| Compound | Case | Theory | Remark | Average E$_{seg}$ per solute atom with respect to the preferred site in bulk Ru, negative if bound [eV] |
|---|---|---|---|---|
| solute nitrogen at the asymmetric (10 $\bar{6}$ $\bar{4}$ 1)/(8 $\bar{6}$ $\bar{2}$ $\bar{9}$) interface between two hcp ruthenium grains misoriented by 70° | lowest-lying configuration found, 7.94 solute atoms nm⁻² | PBEsol | not checked against measurements; the solute changed the boundary's structure; a lower structure may exist | -1.80 |